BEEF-vdW run on Be4FeSi [F-43m] finished: elastic stiffness coefficient c44 = 136.1 GPa, ν (Hill average) = 0.164, polycrystalline longitudinal elastic wave velocity vl = 9.746 km/s, vt (polycrystal) = 6.178 km/s, Debye characteristic temperature from elastic data = 996.9 K
SevenNet-0 (machine-learned potential) run on NiAl2B2 [P4/mbm] finished: elastic stiffness coefficient c44 = 30.46 GPa, ν (Hill average) = 0.333, polycrystalline longitudinal elastic wave velocity vl = 6.607 km/s, vt (polycrystal) = 3.306 km/s, Debye characteristic temperature from elastic data = 512.2 K